First-principles data

Formula & Case & Method & Remark & Length of the new Ga-O bond in the product [Å] & Length of the new H-O bond in the product [Å] \\
\hline
wurtzite-phase ZnO(0001) ALD starting surface with 5.6 bridging hydroxyls (OH) per nm² & reaction O-GaCl2* + H2O → O-GaCl(OH)* + HCl (co-reactant's ligand exchange; following O-H* + GaCl3 → O-GaCl2* + HCl; the grafted Ga is bonded to one O and one OH of the surface), A = 1.08 nm² per surface cell & r2SCAN+rVV10 & the polar slab has an unscreened field; the reference surface relaxed to a lower form & 1.83 & 0.96 \\